We ran transition-state theory on ωB97M-V//r2SCAN+rVV10 with a CCSD(T) cluster correction on the etch step (*Si)2SiF2 + HF(g) + H2O(g) → (*Si)SiF3 + *SiH + H2O(g) (HF breaking the Si-Si back bond, with H2O as the proton's relay; once the site has reacted with 1 HF) on Si(100)(2×1)-H, one H atop each dimer atom (surface area of 1.18 nm² per cell) (remark: r2SCAN+rVV10 missed its lab check on barriers) and found that its log10 of the rate constant of crossing the barrier in s⁻¹ (from the adsorbed state, 25 °C) is -14.7, its log10 of the rate constant of crossing the barrier in s⁻¹ (from the adsorbed state, 250 °C) is -3.7 and its log10 of the rate constant of crossing the barrier in s⁻¹ (from the adsorbed state, 600 °C) is 2.1.
When the reaction O-Hf(OMe)3* + H2O + H2O → O-Hf(OH)(OMe)2* + MeOH + H2O (co-reactant's ligand exchange; following O-H* + Hf(OMe)4 → O-Hf(OMe)3* + MeOH; the grafted Hf is bonded to one O and one OH of the surface) on hydroxylated α-cristobalite SiO₂(101) with 4.9 single silanols per nm² (A = 1.63 nm² per surface cell) is calculated with transition-state theory on HSE06-D3(BJ)//r2SCAN+rVV10 (remark: r2SCAN+rVV10 missed its lab check on barriers; a lower path may exist; the products lie above the transition state), the log10 of the rate constant of crossing the barrier in s⁻¹ (from the adsorbed state, 100 °C) is 7.3, the log10 of the rate constant of crossing the barrier in s⁻¹ (from the adsorbed state, 200 °C) is 8.5, the log10 of the rate constant of crossing the barrier in s⁻¹ (from the adsorbed state, 300 °C) is 9.3 and the log10 of the rate constant of crossing the barrier in s⁻¹ (from the adsorbed state, 400 °C) is 9.8.
We ran transition-state theory on RPBE//r2SCAN+rVV10 on the reaction H* + H* → H2(g) (recombinative desorption) at neighbouring atoms of two dimers in one row (Si-H and Ge-H) on otherwise uncovered Si₀.₅Ge₀.₅(001)-2×1, commensurate with the silicon lattice at −2.0% strain (A = 2.36 nm² per surface cell) (remark: r2SCAN+rVV10 missed its lab check on barriers; a higher saddle may lie on the way; one random arrangement of the alloy) and found that its log10 of the rate constant of crossing the barrier in s⁻¹ (400 °C) is 1.2, its log10 of the rate constant of crossing the barrier in s⁻¹ (600 °C) is 4.2, its log10 of the rate constant of crossing the barrier in s⁻¹ (800 °C) is 6.1 and its log10 of the rate constant of crossing the barrier in s⁻¹ (1000 °C) is 7.4.